[PBE] AlB3N4 (P-43m): density = 3.392 g/cm³, mean distance to the nearest neighbour = 1.645 Å, lattice constant a = 3.838 Å, mean distance from B to its 4 nearest neighbours = 1.625 Å, mean distance from Al to its 4 nearest neighbours = 1.785 Å
[PBE] VCr3Te6 (R-3): density = 6.405 g/cm³, mean distance to the nearest neighbour = 2.735 Å, lattice constant a = 6.930 Å, lattice constant c = 18.18 Å, mean distance from V to its 6 nearest neighbours = 2.758 Å, mean distance from Cr to its 6 nearest neighbours = 2.745 Å
[PBE] In2Ga2PSb2As (P1): density = 5.189 g/cm³, mean distance to the nearest neighbour = 2.543 Å, lattice constant a = 6.153 Å, lattice constant b = 6.155 Å, lattice constant c = 7.433 Å, mean distance from As to its 4 nearest neighbours = 2.597 Å
[PBE+D3(BJ)] Hf2Sn2Se3S5 (Cm): density = 5.835 g/cm³, mean distance to the nearest neighbour = 2.595 Å, lattice constant a = 24.70 Å, lattice constant b = 3.693 Å, lattice constant c = 6.382 Å, β of the conventional cell = 104.2 °
[PBEsol] InGaAl2O6 (R3): density = 5.378 g/cm³, mean distance to the nearest neighbour = 1.911 Å, lattice constant a = 5.114 Å, lattice constant c = 13.68 Å, mean distance from Ga to its 3 nearest neighbours = 1.899 Å, mean distance from In to its 3 nearest neighbours = 2.149 Å
[PBEsol] Sn3GeO8 (C222): density = 5.958 g/cm³, mean distance to the nearest neighbour = 1.973 Å, lattice constant a = 5.573 Å, lattice constant b = 9.970 Å, lattice constant c = 5.586 Å, mean distance from Sn to its 6 nearest neighbours = 2.062 Å
[PBE] Ag2PdH4 (I4/mmm): density = 7.109 g/cm³, mean distance to the nearest neighbour = 1.863 Å, lattice constant a = 5.178 Å, lattice constant c = 5.683 Å, mean distance from Ag to its 8 nearest neighbours = 2.322 Å
[LDA] Sr2ZrSnO6 (Fm-3m): density = 5.955 g/cm³, mean distance to the nearest neighbour = 2.194 Å, lattice constant a = 8.126 Å, mean distance from Sr to its 12 nearest neighbours = 2.873 Å
[PBE] Y2Sc4AlInN8 (P-1): density = 5.200 g/cm³, mean distance to the nearest neighbour = 2.231 Å, lattice constant a = 5.629 Å, lattice constant b = 6.508 Å, lattice constant c = 6.510 Å, mean distance from In to its 6 nearest neighbours = 2.358 Å
[PBEsol] HfTiO4 (C2/m): density = 6.363 g/cm³, mean distance to the nearest neighbour = 1.947 Å, lattice constant a = 10.78 Å, lattice constant b = 3.907 Å, lattice constant c = 7.688 Å, β of the conventional cell = 110.6 °; vs experimental value: HfTiO4 (Pbcn): density = 7.21 g/cm³
[r2SCAN] Ru2Ni3Si10 (Immm): density = 5.340 g/cm³, mean distance to the nearest neighbour = 2.336 Å, lattice constant a = 3.797 Å, lattice constant b = 5.570 Å, lattice constant c = 19.38 Å, mean distance from Ru to its 8 nearest neighbours = 2.426 Å
[PBEsol] ZnHg3Te4 (P-43m): density = 7.479 g/cm³, mean distance to the nearest neighbour = 2.708 Å, lattice constant a = 6.394 Å, mean distance from Hg to its 4 nearest neighbours = 2.812 Å, mean distance from Zn to its 4 nearest neighbours = 2.645 Å
[r2SCAN] Sc3AlInN5 (Cmcm): density = 5.160 g/cm³, mean distance to the nearest neighbour = 2.151 Å, lattice constant a = 4.475 Å, lattice constant b = 22.28 Å, lattice constant c = 4.477 Å, mean distance from In to its 6 nearest neighbours = 2.282 Å
[PBEsol] GeHfN2O (Cm): density = 6.340 g/cm³, mean distance to the nearest neighbour = 1.846 Å, lattice constant a = 5.606 Å, lattice constant b = 10.23 Å, lattice constant c = 5.462 Å, β of the conventional cell = 99.14 °
[PBE] Ga5P3NAs (Cm): density = 4.577 g/cm³, mean distance to the nearest neighbour = 2.237 Å, lattice constant a = 12.58 Å, lattice constant b = 3.803 Å, lattice constant c = 9.284 Å, β of the conventional cell = 120.0 °
[PBEsol] AlInB10As12 (Cm): density = 5.170 g/cm³, mean distance to the nearest neighbour = 2.102 Å, lattice constant a = 12.26 Å, lattice constant b = 6.958 Å, lattice constant c = 10.56 Å, β of the conventional cell = 125.0 °
[r2SCAN] Zr3SnO8 (I-42m): density = 6.318 g/cm³, mean distance to the nearest neighbour = 2.038 Å, lattice constant a = 5.094 Å, lattice constant c = 10.54 Å, mean distance from Zr to its 4 nearest neighbours = 2.097 Å, mean distance from Sn to its 4 nearest neighbours = 1.977 Å
[PBEsol] ZrGe2Si3N8 (Pm): density = 4.230 g/cm³, mean distance to the nearest neighbour = 1.780 Å, lattice constant a = 7.985 Å, lattice constant b = 3.039 Å, lattice constant c = 8.012 Å, β of the conventional cell = 119.1 °
[PBEsol] body-centered tetragonal In: density = 7.475 g/cm³, mean distance from In to its 12 nearest neighbours = 3.315 Å; vs experimental value: density = 7.31 g/cm³ (A6, 298 K)
[PBE] Sn2Pb2SeS3 (P4/mmm): density = 6.412 g/cm³, mean distance to the nearest neighbour = 2.987 Å, lattice constant a = 5.987 Å, lattice constant c = 5.974 Å, mean distance from Pb to its 6 nearest neighbours = 2.991 Å, mean distance from Sn to its 6 nearest neighbours = 2.991 Å
[PBE] Rb2BiSbAl2O7 (P3m1): density = 4.426 g/cm³, mean distance to the nearest neighbour = 2.014 Å, lattice constant a = 5.799 Å, lattice constant c = 8.601 Å, mean distance from Sb to its 3 nearest neighbours = 1.977 Å, mean distance from Bi to its 3 nearest neighbours = 2.079 Å
[r2SCAN] Al3InGaAs5 (Pm): density = 4.454 g/cm³, mean distance to the nearest neighbour = 2.466 Å, lattice constant a = 7.046 Å, lattice constant b = 4.078 Å, lattice constant c = 16.77 Å, β of the conventional cell = 98.00 °
[PBE] Zn2Cd2S3Se (Amm2): density = 4.630 g/cm³, mean distance to the nearest neighbour = 2.439 Å, lattice constant a = 4.034 Å, lattice constant b = 8.120 Å, lattice constant c = 11.62 Å, mean distance from Zn to its 4 nearest neighbours = 2.411 Å
[PBE] IrPd3 (Pm-3m): density = 14.12 g/cm³, mean distance to the nearest neighbour = 2.770 Å, lattice constant a = 3.918 Å, mean distance from Pd to its 12 nearest neighbours = 2.770 Å, mean distance from Ir to its 12 nearest neighbours = 2.770 Å